Simulation summary

MoRh2Zn (space group P4/mmm), (110) surface, 7.9 Å film
functional: r2SCAN+rVV10
vacuum work function: 4.79 eV